r²SCAN+rVV10 gives the band of the O-Si stretch of Si bonded to three C and O (one mode per cell) at the reacting site after the step SiMe3(NMe2) → SiMe3* + NMe2* on pristine MgO(100) (simulation cell of 1.4 nm²) (remark: the product may have lower forms) an average length of the stretching bonds of 1.697 Å, a Cartesian interatomic force constant along the bond of 17.2 eV/Å² and a contribution of the assigned motion to the band of 51 %.
PBEsol predicts that the band of the antisymmetric N-C stretch of CH3 bonded to N (the highest in wavenumber of 3 such; one mode per cell) at the reacting site after the step HfCp(NMe2)3 → Hf(C5H5)(NMe2)2* + NMe2* on clean Si(100)-p(2×2) with buckled dimers (simulation cell of 1.2 nm²) (remark: the product may have lower forms) has an average length of the stretching bonds of 1.447 Å.
r²SCAN+rVV10 predicts that the band of the antisymmetric Pt-C stretch of CH3 bonded to Pt (2 modes per cell) at the reacting site after the step Pt(MeCp)Me3 → C9H15Pt* + H* (Pt(MeCp)Me3 dissociates at a C-H bond of the ring's methyl) on clean Ru(0001) (simulation cell of 1.0 nm²) (remark: the product may have lower forms) has an average length of the stretching bonds of 2.038 Å and a Cartesian interatomic force constant along the bond of 11.1 eV/Å².
rev-vdW-DF2 predicts that the band of the O-H stretch of weakly hydrogen-bonded OH bonded to In and Si (one mode per cell) at the reacting site before the step In-O-H* + HfCl4 → In-O-HfCl3* + HCl (earlier: InMe3 binds at O-H and loses Me as CH4, then H2O replaces the grafted group's Me with OH, releasing CH4 (twice)) on alpha-cristobalite SiO2 (101) surface carrying 4.9 × 10¹⁴ single silanols/cm² (simulation cell of 1.6 nm²) has an average length of the stretching bonds of 0.988 Å.
rev-vdW-DF2 predicts that the band of the Mo-C stretch of C bonded to Mo and O (mixed with the torsion of NH2 bonded to Si; the lower in wavenumber of 2 such; one mode per cell) at the reacting site after the step Mo(CO)6 → Mo(CO)5* + CO on β-Si3N4(0001) with NH2 and NH coverages of 6.0 and 6.0 nm⁻² (simulation cell of 1.5 nm²) (remark: the product may have lower forms) has an average length of the stretching bonds of 2.029 Å.
r²SCAN+rVV10 gives the band of the N-C stretch of CH3 bonded to N (one mode per cell) at the reacting site after the step NMe2* → NMe* + CH3* (earlier: NMe2 is adsorbed alone) on clean Mo(110) (simulation cell of 1.1 nm²) (remark: the product may have lower forms) an average length of the stretching bonds of 1.463 Å and a Cartesian interatomic force constant along the bond of 18.7 eV/Å².
rev-vdW-DF2 predicts that the band of the antisymmetric C-H stretch of CH3 bonded to Si (6 modes per cell) at the reacting site before the step O-SiMe3* + Al2Me6 → O-Al2Me5* + SiMe4 (earlier: SiMe3(NMe2) binds at O-H and loses NMe2 as HNMe2) on OH-terminated α-Al2O3(0001) with 15.3 bridging OH nm⁻² (simulation cell of 1.4 nm²) has an average length of the stretching bonds of 1.104 Å.
PBEsol predicts that the band of the Al-N stretch of NH2 bonded to Al and Mo (mixed with the wag of NH2 bonded to Al; 2 modes per cell) at the reacting site after the step N-H* + MoO2Cl2 → N-MoO2Cl* + HCl on AlN(10-10) with NH2 and H coadsorbed one per site on all first-layer Al and N atoms respectively (simulation cell of 0.9 nm²) (remark: the product may have lower forms) has an average length of the stretching bonds of 1.911 Å.
PBEsol gives the band of the antisymmetric C-H stretch of CH3 bonded to Zn (2 modes per cell) at the reacting site after the step Zn(CH3)2(g) + H* → ZnCH3* + CH4(g) (at a surface P atom; with one H on each dimer) on H-terminated In0.5Ga0.5P(001)-(2×2) (simulation cell of 1.3 nm²) (remark: the product may have lower forms) an average length of the stretching bonds of 1.102 Å.
rev-vdW-DF2 gives the band of the antisymmetric Mo-O stretch of O bonded to Hf and Mo (one mode per cell) at the reacting site after the step O-H* + MoO2Cl2 → O-MoO2Cl* + HCl on amorphous HfO2 surface carrying 6.7 × 10¹⁴ OH/cm² (simulation cell of 1.2 nm²) (remark: one small patch, and a learned potential made the glass; the product may have lower forms) an average length of the stretching bonds of 1.798 Å.
PBEsol predicts that the band of the antisymmetric C-H stretch of CH3 bonded to N (the higher in wavenumber of 2 such; 3 modes per cell) at the reacting site after the step C-H* + Hf(NMe2)4 → C-Hf(NMe2)3* + HNMe2 on H-terminated diamond(111) (one H per surface C atom) (simulation cell of 0.9 nm²) (remark: the product may have lower forms) has an average length of the stretching bonds of 1.107 Å.
PBEsol gives the band of the Hf-Cl stretch of Cl bonded to Hf (one mode per cell) at the reacting site after the step O-H* + O-HfCl3* → (O)2HfCl2* + HCl (earlier: HfCl4 binds at O-H and loses Cl as HCl) on amorphous InGaZnO4 surface carrying 6.9 × 10¹⁴ OH/cm² (simulation cell of 1.2 nm²) (remark: one small patch, and a learned potential made the glass; the product may have lower forms) an average length of the stretching bonds of 2.369 Å.
rev-vdW-DF2 gives the band of the O-H stretch of OH bonded to Si (3 modes per cell) at the reacting site before the step O-H* + HfCl4 → O-HfCl3* + HCl on Si0.5Ge0.5(100), with OH on each dimer's Si and H on its Ge, on alternate sides of the row (1.2 nm² cell) (remark: one random arrangement of the alloy) an average length of the stretching bonds of 0.973 Å.
rev-vdW-DF2 predicts that the band of the Si-H stretch of SiH bonded to three Si (one mode per cell) at the reacting site before the step Cl* + H* → HCl(g) (at the two atoms of one dimer (Si-Cl and Si-H)) on otherwise clean Si0.75Ge0.25(001)-2×1 (2.4 nm² cell) has an average length of the stretching bonds of 1.503 Å.
r²SCAN+rVV10 predicts that the band of the C-C stretch of CH bonded to two C, Ir and Pt (mixed with the C-C stretch of CH bonded to two C and Pt; bend of CH bonded to two C, Ir and Pt; one mode per cell) at the reacting site after the step Pt(MeCp)Me3 → C9H15Pt* + H* (Pt(MeCp)Me3 dissociates at a C-H bond of the ring's methyl) on Ir(111), with a quarter layer of O in fcc hollows (2×2) (1.0 nm² cell) (remark: the product may have lower forms) has an average length of the stretching bonds of 1.484 Å, a Cartesian interatomic force constant along the bond of 18.2 eV/Å² and a contribution of the assigned motion to the band of 30 %.
PBEsol predicts that the band of the O-H stretch of hydrogen-bonded OH bonded to two La and Mo (one mode per cell) at the reacting site after the step O-H* + MoO2Cl2 → O-MoO2Cl* + HCl on hydroxylated hexagonal La2O3(0001) surface with 10.0 OH/nm² (simulation cell of 1.2 nm²) (remark: one of several forms of this termination; the product may have lower forms) has an average length of the stretching bonds of 0.998 Å.
r²SCAN+rVV10 predicts that the band of the Hf-O stretch of O bonded to Hf and Zr (one mode per cell) at the reacting site after the step O-HfCl3* + H2O → O-HfCl2(OH)* + HCl (earlier: HfCl4 binds at O-H and loses Cl as HCl) on hydroxylated monoclinic ZrO2(-111) (bridging OH density 4.5 nm⁻²) (simulation cell of 1.3 nm²) (remark: the product may have lower forms) has an average length of the stretching bonds of 1.917 Å, a Cartesian interatomic force constant along the bond of 19.9 eV/Å² and a contribution of the assigned motion to the band of 60 %.